SevenNet-0 (machine-learned potential) gives Sr4Al2TaNbO12 in I4/mmm, #139 a shear modulus (Hill average) of 100.1 GPa, a Young's modulus (Hill average) of 250.1 GPa, a highest zone-centre vibration of the computed cell of 927.4 cm⁻¹, a Poisson's ratio (Hill average) of 0.249, a longitudinal speed of sound in a polycrystal of 7.183 km/s and a transverse speed of sound in a polycrystal of 4.151 km/s.
PET-MAD-S 1.6 (machine-learned potential) gives Ga_Sn in ZrSnTe4 in P-3m1, #164 (1 in 4) (remark: doubtful: it includes the strain energy of another functional's geometry) a substitution energy of 0.3 eV.
DFT-LDA predicts that the (11-20) surface plane of AgHF2 (silver bifluoride) in R-3m, #166 (7.4 Å film) has an electron affinity of 4.8 eV.
PET-OMat-S (machine-learned potential) gives Ge7C in P3m1, #156 (remark: without LO-TO splitting) a highest zone-center phonon of 576 cm-1.
GGA-PBEsol predicts that the (11-20) surface of GaAl2As3 in P3m1 (8.0 Å film) has a calculated smallest direct gap of 1.347 eV.
PET-OMat-S (machine-learned potential) gives YCo2Au2As2 in Pm, #6 a volume of 17 Å³/atom.
GGA-PBE predicts that the (010) surface plane of Ga4PAs2Sb in Cm, #8 (4.1 Å film) has an ionization potential of 5.2 eV.
MACE-MPA-0 (machine-learned potential) gives neutral V_I in Ba2SbI in P3m1, #156 (36-atom cell, from the pure elements) a formation energy of 3.3 eV.
PET-OMAD-S (machine-learned potential) gives the (001) surface plane of CsBSe3 in P21/c, #14 (11.8 Å film) a surface energy of 0.3 J/m2.
revPBE gives the (110) surface of RuNiGe2 in P4/mmm (8.5 Å film) a density of states within about 0.2 eV of the Fermi level of 0.653 states/eV per atom.
GGA-PBE predicts that the (001) surface of AuCuIn in Cmcm (9.1 Å film) has a mean distance to the nearest neighbour of 2.752 Å, a distance between the film's outermost nuclei of 7.251 Å and a shortest distance between two atoms of 2.701 Å.
GGA-PBE predicts that GaAlAs2 in Cm has a formation energy of -0.4 eV/atom.
PBE+D3 predicts that ZnSiN2 in P3m1 has a hole mass (harmonic mean over directions) of 0.650 m_e.
DFT-LDA gives the (001) surface plane of rutile iridium oxide (7.9 Å film) a work function of 5.0 eV.
GGA-PBE predicts that HfZrGe2O8 in I-4m2, #119 has a volume of 12 Å³/atom.
GGA-PBEsol gives InAlAs2 in P3m1 a volume of 25 Å³/atom.
WC predicts that the (010) surface plane of CrVP2 in Imm2, #44 (9.4 Å film) (remark: doubtful) has a work function of 4.8 eV.
DFT-LDA predicts that a sheet of CrSbS3 (chromium antimony trisulfide) in P3m1, #156 (1 layer) has a magnetic moment of 0.6 μB/atom.
PBE+D3(BJ) predicts that In2GaSe2S in Cm, #8 has a volume of 27 Å³/atom.
revPBE gives a (001) film of FeCoNi (about 12 Å thick (on the ordered crystal's own axes), with Pd for the outermost Fe) a calculated band gap of 0.0 eV.
GGA-PBEsol predicts that MnCoPdNi in Pmm2, #25 has a magnetic moment of 1.5 μB/atom.
GGA-PBE predicts that neutral V_O (site 2 of 3) in thortveitite-type indium disilicate (33-atom cell) has a mean outward shift of the defect site's first shell of neighbours of -0.335 Å and a largest shift of a host atom of 0.336 Å.
revPBE+D3(BJ) predicts that RbKSn8P6O24 in R3, #146 (remark: doubtful: it includes the strain energy of another functional's geometry) has a formation energy of -1.8 eV/atom.
GGA-PBEsol gives a neutral Pt vacancy in PtNiCuAl2 in P3m1 (30-atom cell) a density of states within about 0.4 eV of the Fermi level of 0.451 states/eV per atom.